Simulation summary

Formula  Space group  System  Method  Remark  Result
diamond (C)  -  interstitial B (B_i), charge -1, no free-carrier scattering, 1e20 defects/cm³  PBEsol (partly with r2SCAN force constants) + T-matrix and Boltzmann transport  the same calculation in r2SCAN missed its lab check on dopants that give free carriers; from a small supercell, whose images affect the defect strongly  lattice thermal conductivity reduction at 300 K 65 %; extra thermal resistivity at T = 300 K 0.82 m K/kW
hydroxylated monoclinic HfO2(-111), with 2.3 terminal OH, 2.3 bridging OH and 2.3 H2O per nm²  -  surface Hf atom (bonded to 6 O, and to O of the adsorbate; 1.9 Å below the adsorbate-free surface's top heavy atom) beside reacted acetic acid (split into C2H3O2 (on Hf) and H (on O)), coverage 0.76 per nm²  r2SCAN ΔSCF on r2SCAN+rVV10 geometries  its lab check passed, but had no case like this; other products may be lower; less sure for a transition metal in a compound  XPS chemical shift of Hf 4f7/2 from the substrate component 0.18 eV; Hf 4f7/2 CLS in the initial-state approximation, relative to the substrate peak 0.03 eV; final-state contribution to the Hf 4f7/2 core-level shift relative to the substrate peak 0.15 eV
rutile-phase TiO2 doped substitutionally with 1 Al in place of Ti and interstitially with 1 H per 8 formula units  -  lowest arrangement found, (110) film clamped to the lattice of IrO2, space group P1  DFT (PBEsol)  not checked against measurements  lowest zone-center optical phonon frequency of the 25-atom cell without LO-TO splitting 67 cm⁻¹; maximum zone-center optical frequency ω_max for the 25-atom cell excluding LO-TO splitting 3171 cm⁻¹
alpha-quartz SiO2  -  Sc-for-Si substitution (ScSi), charge 0, spin 1/2, about C1 symmetry, nucleus: Si with 4 O at 1.59 to 1.67 Å, 1.67 Å from the atom with the most spin  DD-PBE0 on HSE06 geometries  HSE06, which gave the structure, may spread the hole too far; the isotropic part lacks core polarization  isotropic hyperfine constant a(²⁹Si) 36.4 MHz; anisotropic HF interaction constant b for ²⁹Si (defined by A∥ = a + 2b) -0.89 MHz
amorphous InGaZnO4 (a-InGaZnO4)  -  Ga atom (bonded to 4 O at 1.79 to 1.96 Å), defect-free, quenched sample 4  DFT (r2SCAN)  such values missed their lab check; a learned potential made the glass  quadrupole interaction constant C_Q of the ⁷¹Ga nucleus 26.3 MHz; quadrupole asymmetry parameter η 0.52
4H-SiC  -  vacancy–F complex (V_Si–F_i), 4H polytype, charge -1, spin 1, on the hexagonal site of Si, about Cs symmetry, nucleus: Si with 4 C at 1.81 to 1.91 Å, 1.81 Å from the atom with the most spin, mean of 2 alike  DD-PBE0 on HSE06 geometries  the isotropic part lacks core polarization  isotropic hyperfine constant a(²⁹Si) 11.4 MHz; anisotropic HF interaction constant b for ²⁹Si (defined by A∥ = a + 2b) -0.27 MHz
CO on Ru(0001)  -  1.02 nm² cell  rev-vdW-DF2  a forced packing, past saturation  average adsorption energy per adsorbate at a coverage of 17.7 nm⁻² (negative if bound) -0.94 eV
gas-phase electron-impact dissociative ionization e + SiH2Cl → SiHCl⁺ + H + 2e  -  -  r2SCAN-D4//ωB97X-D3(BJ)  not checked against measurements  thermochemical threshold Eth(0 K) 11.64 eV
the aqueous cleavage of the Si-Cl bond of Si(OSiH3)(OH)2-Cl (a cluster model of SiO2 with leftover Cl) by water (helped by HF)  -  3 further explicit waters, etchant at 1 mol/L, associative path  ωB97M-V/SMD//B3LYP-D4  this method missed its lab check  ΔG‡ component at 25 °C from the electronic energy in vacuum -20.3 kJ mol⁻¹; continuum solvation correction ΔΔG_solv to the free-energy barrier at 25 °C -0.4 kJ mol⁻¹; ΔZPE‡ at 25 °C 8.4 kJ mol⁻¹; thermal contribution to the activation enthalpy (excluding zero-point energy) at 25 °C -1.7 kJ mol⁻¹; activation entropy term −TΔS‡ at 25 °C 59.1 kJ mol⁻¹
gaseous ZnEt(OSiH3)  -  name: ethyl(siloxo)zinc  CCSD(T)//ωB97X-D3(BJ)  not checked against measurements  vertical ionisation energy (VIE) 10.26 eV; adiabatic ionization energy 9.54 eV; EA (adiabatic) 0.10 eV; VDE (anion) 1.15 eV
NiSi2  Fm-3m, No. 225  silicon atoms randomly occupying nickel lattice sites, 2.9 per 100 lattice sites, or 9% of the Ni sites  DFT (PBEsol)  -  closest Ni···Ni contact 3.68 angstrom; shortest Ni–Si distance 2.27 angstrom; closest Si···Si contact 2.41 angstrom
Cl* on N-precovered, Al/Sc-terminated Al3Sc(111) (12.1 N/nm²)  -  1.16 nm² cell  r2SCAN+rVV10//rev-vdW-DF2  the same calculation in rev-vdW-DF2 missed its lab check on clean surfaces; the surface itself rearranges; the layer rearranges into a lower form than its reference; the layer has a lower arrangement that the search missed; may include a further rebuilding of the surface  adsorption energy E_ads (negative = bound) -4.82 eV; adsorption energy penalty vs. the clean surface (positive = weaker binding) -0.75 eV